Computed values

Within r²SCAN, Cs$_{3}$PuO$_{4}$(OH)$_{2}$·H$_{2}$O (P2$_{1}$/c) is found to have a compression modulus of 26 GPa.

Po (Pm-3m) was studied in r2SCAN+rVV10, where its compression modulus equals 53 GPa.